According to binary-encounter-Bethe (BEB) theory on Hartree-Fock orbitals with an ωB97M-V threshold, gaseous WO2H(OiPr) (name: hydrido(isopropoxo)dioxotungsten) (remark: not checked against measurements; Hartree-Fock's electronic state may differ from DFT's) has a peak total electron-impact ionisation cross-section of 15.2 Å² and an energy of the electron-impact ionisation cross-section maximum of 88 eV.
At the scalar-relativistic LDA level, an isolated pair of neutral He and Xe atoms (lowest electronic state found, relative to the separate atoms) (remark: the same calculation in r2SCAN missed its lab check on noble gases' repulsion below 80 eV) shows an interaction energy at a separation of 0.1 Å of 7219.9 eV, an interaction energy at a separation of 0.125 Å of 5002.5 eV, an interaction energy at a separation of 0.15 Å of 3666.7 eV, an interaction energy at a separation of 0.2 Å of 2193.1 eV, an interaction energy at a separation of 0.25 Å of 1408.4 eV and an interaction energy at a separation of 0.3 Å of 942.8 eV.
At the transition-state theory on r2SCAN+rVV10 level, the reaction Zr(NMe2)4 → Zr(NMe2)3* + NMe2* (Zr(NMe2)4 = tetrakis(dimethylamido)zirconium) on bare Cu(111) (0.88 nm² cell, gas at 10 Pa) (remark: this method missed its lab check on sticking probabilities; crowded by its periodic images; the product can fall back, so it assumes a further step that takes 1 s) shows a log10 of the site-normalized net reaction rate in s⁻¹ at 150 °C, with competing channels neglected of -2.1, a log10 of the site-normalized net reaction rate in s⁻¹ at 250 °C, with competing channels neglected of -1.5, a log10 of the site-normalized net reaction rate in s⁻¹ at 350 °C, with competing channels neglected of -3.3 and a log10 of the site-normalized net reaction rate in s⁻¹ at 450 °C, with competing channels neglected of -5.2.
At the ωB97M-V/SMD//B3LYP-D4 level, the wet chemical oxidation of the Ga-As bond in GaAs (cluster model Ga(OH)2(H2O)-AsH2) by aqueous H2O2 (1 further explicit water, etchant at 1 mol/L, multistep oxidation) (remark: this method missed its lab check; B3LYP-D4 and ωB97M-V disagree, so the saddle may be misplaced; probably too high, as this functional overestimates saddles with a long O-O bond; the metal has fewer neighbors than in many solids, so may react far more easily than its film; the metal may hold too few waters; ωB97M-V's barriers on metals are below measured ones) shows a largest free energy barrier at 25 °C measured from the reactants or any preceding minimum of 117.2 kJ/mol and a per-bond log10 TST rate (rate in s⁻¹) for 1 M etchant at T = 25 °C of -7.7.
According to r2SCAN on HSE06 geometries, a defect pair of Si on the N site and the N vacancy (Si_N–V_N) in beta-Si3N4 (charge +1, spin 1/2, on the N site with 3 Si at a mean 1.73 Å and the N site with 3 Si at a mean 1.74 Å, about C1 symmetry, nucleus: Si with 4 N at 1.72 to 1.74 Å, 5.93 Å from the atom with the most spin) has a Voronoi atomic spin population ρ of 0.010 electrons.
At the PBEsol (partly with r2SCAN force constants) + T-matrix and Boltzmann transport level, Si incorporated on the Ga sublattice (Si_Ga) in ZnInGaO4 (R3m) (ordered cell, q = +1, no phonon-electron scattering, n_def = 1e20 cm⁻³, isotropic average) (remark: the same calculation in r2SCAN missed its lab check on dopants that give free carriers; the defect's scattering is probably a little low; the real, disordered material conducts heat much less well; probably a little high, from the phonon mesh) shows a loss of lattice thermal conductivity (LTC) at 300 K of 5.2 % and an increase in thermal resistivity at 300 K of 2.3 m K/kW.
According to DD-PBE0 on HSE06 geometries, a defect pair of N incorporated on the C sublattice and P incorporated on the C sublattice (N_C–P_C) in 4H-SiC (P63mc) (4H polytype, charge +1, spin 1/2, on the hexagonal site of C and the hexagonal site of C, about C1 symmetry, nucleus: P with 4 Si at 2.15 to 2.20 Å, part of the defect, 2.2 Å from the atom with the most spin) (remark: sensitive to the k-mesh; the isotropic part lacks core polarization) has a ³¹P Fermi contact hyperfine constant of 112 MHz and a b(³¹P) (A∥ = a + 2b) of 3.29 MHz.
At the r2SCAN+rVV10 level, a free-standing (100) film of 2 cation layers cut from polar orthorhombic (Pca21) HfO2 (polar axis c, with 2 H2O taken up on each face per 25 Å² cell) (remark: not checked against measurements) shows an average nearest-neighbour bond length in cation plane 1 counted inwards from the surface (mean of upper and lower faces) of 2.125 Å.
According to r2SCAN+rVV10//rev-vdW-DF2, the reaction Sc(CH3C(CH2)CH3)Cp2* → ScCp2* + CH3C(CH2)CH3* on Al/Sc-terminated Al3Sc(111) (remark: the same calculation in rev-vdW-DF2 missed its lab check; the path may rise further; only an estimate, as no saddle converged) has an E_TS − E_IS, with the adsorbed reactant as initial state of 0.04 eV.
According to DFT-PBEsol, perovskite SrTiO3 with 3 Ba for Sr in 4 formula units (lowest arrangement found, (001) film clamped to the lattice of SrVO3, space group P4mm, pseudocubic axes a ≤ b, single domain at 0 K and fixed strain) (remark: the same calculation in r2SCAN+rVV10 missed its lab check; functionals give different forms of the perovskite cell; for one orientation of the dopants; the cell is polar, so this may be a frozen ferroelectric's response; omits the quantum motion that keeps real SrTiO3 non-polar) has a ⟨ε_s⟩ of 41.5, a zero-frequency dielectric constant for E ⊥ film plane of 19.6, a static relative permittivity along the a axis of 52.5, a static dielectric constant along b of 52.5 and a total (ionic + electronic) dielectric constant in the c direction of 19.6.
According to ωB97M-V without VV10//ωB97X-D3(BJ), gaseous Zr(OEt)4 (name: tetraethoxozirconium) has a dipole moment μ of 0.08 D.
At the DFT-r2SCAN level, HfO2 (polar orthorhombic Pca2₁) doped with Ba on 3.12% of the cation sublattice and charge-balanced by vacancies on 1.56% of O sites (coherently strained (111) film, +1% biaxial, disorder represented by one Hf31BaO63 quasirandom cell, single ferroelectric domain, 1-axis long, 3-axis parallel to the fluorite-referenced polarization) (remark: not checked against measurements) shows a C11 of 320 GPa, a C22 of 370 GPa, a C33 of 375 GPa, a C23 of 115 GPa, a C13 of 86 GPa and a C12 of 114 GPa.
According to HSE06 on r2SCAN geometries, an O atom (bonded to 4 Zn at 1.89 to 2.19 Å) in amorphous In-Ga-Zn oxide (In:Ga:Zn = 1:1:4) (defect-free, quenched sample 3) (remark: such values missed their lab check; a learned potential made the glass; the sign means little, as η is near 1) has a ¹⁷O C_Q of -2.75 MHz.
According to r2SCAN with semicore states, a Ga atom (bonded to 4 O at 1.84 to 1.85 Å) in amorphous In-Ga oxide (In:Ga = 1:1) (defect-free, quenched sample 4) (remark: such values missed their lab check; a learned potential made the glass) has a gallium-71 quadrupolar coupling C_Q of -10.5 MHz.
At the r2SCAN-D4/SMD//B3LYP-D4 level, the aqueous cleavage of the Ti-O bond of TiF3-OTi(OH)3 (a cluster model of TiO2) by acid hydrolysis with H3O⁺ (3 further explicit waters, etchant at 1 mol/L, hydrolysis) (remark: this method missed its lab check; probably too high, as the hydronium must stay beside the bond; includes the metal's uptake of water; the metal may hold too few waters; forms with a further bridge, which can be much lower, were left out) shows a relative Gibbs energy of the pre-reactive complex (25 °C, separated reactants as zero) of -18.4 kJ/mol, a Gibbs free energy of activation for Ti–O bond cleavage at 25 °C relative to the separated reactants of 36.0 kJ/mol and a ΔG of the product complex vs. separated reactants (25 °C) of 29.0 kJ/mol.
At the DFT-HSE06 level, an arsenic–gallium divacancy (V_As–V_Ga) in zinc blende GaAs (F-43m) (charge -1, spin 1/2, about Cs symmetry, nucleus: Ga with 3 As at 2.47 Å, with the most spin) (remark: this charge is never the stable one) shows a Voronoi atomic spin population ρ of 0.439 electrons, a s-orbital spin population in the atom's PAW sphere of 0.074 electrons, a p-projected spin magnetization within the atom's PAW sphere of 0.185 electrons and a d-orbital spin population in the atom's PAW sphere of 0.001 electrons.
According to r2SCAN + a Boltzmann size-effect model, ScRh3 (Pm-3m) (monocrystalline with (001) top facet, current flow in the plane of that facet and normal to [100], zero surface specularity) (remark: not checked against measurements; its bulk resistivity comes from a calculation that missed its lab check) has a film resistivity ρ at t = 5 nm, T = 295 K of 22.9 μΩ cm, a film resistivity ρ at t = 10 nm, T = 295 K of 18.5 μΩ cm and a film resistivity ρ at t = 20 nm, T = 295 K of 16.2 μΩ cm.
According to RPBE//rev-vdW-DF2, *SiClN(C(CH3)(NCH3))(CH3) → *Me-amd + *SiCl on NiSi2(111) (Si-term.) (Me-amd: N,N'-dimethylacetamidinate) has an E_TS − E_IS, with the adsorbed reactant as initial state of 0.86 eV.
At the r2SCAN+rVV10 level, an Pt(110) substrate with a pseudomorphic Os coating shows a misfit strain ε_m, fcc (110) reference at equal volume per atom (tensile positive) of 2.8 %.
At the ωB97M-V//ωB97X-D3(BJ) level, the electron-attachment-induced cleavage of vapor-phase PI3 into neutral PI2 and the atomic iodine anion (remark: not checked against measurements) shows a 0 K thermochemical limit for the reaction of -1.12 eV.
According to DFT-r2SCAN, antipolar o-ZrO2 (Pbca) with 3.12% Mg cation substitution compensated by 1.56% vacancies on the O sublattice (polar-phase (001) in-plane lattice, ε_∥ = 0%, this phase in its lowest-energy epitaxial orientation, single quasirandom Zr31MgO63 supercell) (remark: not checked against measurements) has a shortest axis of the pseudocubic unit cell of 5.050 Å, an intermediate-length cell edge in the pseudocubic setting of 5.070 Å and a largest of the three pseudocubic cell lengths of 5.277 Å.
At the RPBE on rescaled r2SCAN geometries level, interstitial H (H_i) in TiAl (P4/mmm) (in equilibrium with H2 at 1 bar, compound phases excluded) (remark: not checked against measurements; run without spin, though r2SCAN would give the crystal moments) shows a log₁₀ solubility of H (H/host atomic ratio) at 100 °C of -4.6, a log₁₀ solubility of H (H/host atomic ratio) at 400 °C of -4.2 and a log₁₀ solubility of H (H/host atomic ratio) at 800 °C of -3.9.
According to DD-PBE0 on HSE06 geometries, interstitial Nb (Nb_i) in diamond cubic Si (charge 0, spin 1/2, about C3v symmetry, nucleus: Si with 4 Si at 2.35 to 2.36 Å, 6.09 Å from the atom with the most spin, mean of 6 alike) (remark: sensitive to the k-mesh) has a Voronoi atomic spin population ρ of 0.005 electrons.
According to r2SCAN+rVV10, MoO2Cl2 adsorbed on bare Al(111) (coverage 0.91 per nm², reacted: split into MoCl (on Al), 2 × O (on Al) and Cl (on Al), 2 Mo-O and 1 Mo-Cl bonds opened) (remark: this method missed its lab check; other products may be lower) has a reactive adsorption energy relative to the gas-phase molecule (negative = exothermic) of -3.47 eV.